DFT results

LDA (VWN) run on YRu2P2 (I4/mmm, tetragonal), +1% axial strain in the [001] direction finished: mean density of states in a window of roughly ±0.2 eV centred on EF = 0.376 states/eV per atom
PBE run on HfZrCN (R3m, rhombohedral), +3% (0001) biaxial strain, out-of-plane dimension fixed finished: mean density of states in a window of roughly ±0.2 eV centred on EF = 0.247 states/eV per atom, ⟨vF⟩ = 8.321 10⁵ m/s
PBEsol run on BaSn2PAs (P4mm, tetragonal) finished: mean density of states in a window of roughly ±0.2 eV centred on EF = 0.504 states/eV per atom
PBEsol run on rocksalt InN (Fm-3m, cubic), +1.5% (001) biaxial strain (remark: doubtful) finished: mean density of states in a window of roughly ±0.2 eV centred on EF = 0.014 states/eV per atom